DFT results

A chromium interstitial defect (Cr_i) in distorted-rutile niobium dioxide (space group I41/a, no. 88) was studied in HSE06 (remark: this charge state isn't settled), where its nearest-neighbour distance d_NN of Cr (neighbour: O), charge +6 equals 1.95 Å, its nearest-neighbour distance d_NN of Cr (neighbour: O), charge +4 equals 1.95 Å, its nearest-neighbour distance d_NN of Cr (neighbour: O), charge +3 equals 1.97 Å, its nearest-neighbour distance d_NN of Cr (neighbour: O), charge +1 equals 2.00 Å and its nearest-neighbour distance d_NN of Cr (neighbour: O), charge 0 equals 1.94 Å.

Chromium substituting for dysprosium (CrDy) in dysprosium oxide (Dy2O3) (space group Ia-3, no. 206) (on the 8a site with 6 O neighbours at a mean 2.28 Å) was studied in HSE06, where its nearest-neighbour distance d_NN of Cr (neighbour: O), charge -1 equals 2.16 Å and its magnitude of the Cr displacement from its lattice site for defect charge -1 equals 0.01 Å.